Calculated properties

1. Zr3Pd4Sb4 (space group I-42m): DFT (LDA) (remark: doubtful: it includes the strain energy of another functional's geometry) E_f -0.7 eV atom⁻¹
2. Co2FeNi4 (space group R3m): PBEsol+DMFT largest persistent d-electron local moment in the paramagnet 1.792 μB, largest instantaneous d-shell magnetic moment 2.370 μB
3. SrInN (space group P4/nmm), (100) surface, 3.8 Å film: hybrid DFT (HSE06) (remark: doubtful: this k-mesh is coarse for a metal) EA 1.8 eV
4. ordered Mg0.4Zn0.6S0.2Se0.8 (space group Imm2), (100) surface, 8.0 Å thin film: hybrid DFT (HSE06) theoretical bandgap 3.2 eV
5. Fe3Ni4Pt (space group Pmmm), neutral nickel-on-platinum antisite defect (NiPt), 32-site supercell: DFT (PBEsol) DOS near E_F (about ±0.4 eV) 0.941 states/eV per atom, electron spin polarization in an energy window around E_F -49.71 %, net spin magnetic moment per cell 44.67 μB, maximum site-projected spin moment 2.909 μB
6. OSc3Sn (space group C2/m), titanium on the tin site (TiSn), substitution level 1/6: hybrid DFT (HSE06) DOS near E_F (about ±0.4 eV) 0.583 states/eV per atom
7. BaPd2GaSb (space group P4/nmm), (100) surface, 4.6 Å film: DFT (r2SCAN) γ_surf 0.7 J m⁻²
8. suredaite (PbS3Sn), (010) surface, 7.8 Å thin film: DFT (LDA) (remark: doubtful: it includes the strain energy of another functional's geometry) γ_surf 0.6 J m⁻²
9. InAl2NP2 (space group I-4m2): hybrid DFT (HSE06) theoretical max. energy gap near E_F 1.033 eV, theoretical ε(lowest unoccupied) − ε(highest occupied) 1.033 eV
10. CaNi2In2 (space group C2/m): MACE-MPA-0 (machine-learned potential) E_f -0.3 eV atom⁻¹
11. Ca2Rh (space group Fm-3m), (111) surface, 3.9 Å thin film: MS0 theoretical bandgap 0.0 eV
12. Co3Ni4RuSi4 (space group Pm): DFT (PBEsol) bulk modulus 228 GPa
13. ordered In0.25Ga0.5Al0.25P (space group P1): MS2 theoretical max. energy gap near E_F 1.652 eV, theoretical ε(lowest unoccupied) − ε(highest occupied) 1.652 eV
14. Zr10Ti2PdIn3 (space group P4mm), middle pair: HSEsol (remark: doubtful: it includes the strain energy of another functional's geometry) pair interaction energy (negative = attractive) -0.244 eV
15. Al15Co16W (space group Fm-3m): DFT (r2SCAN) DOS near E_F (about ±0.4 eV) 0.419 states/eV per atom, electron spin polarization in an energy window around E_F 50.62 %, maximum site-projected spin moment 0.551 μB
16. Bi2O8SbV (space group I-4): MACE-MPA-0+D3(BJ) (machine-learned potential) (remark: doubtful: the cell and its end members may not have kept one structure) ΔE_mix vs. I41/a BiVO4 and I41/a BiSbO4 7.760 meV atom⁻¹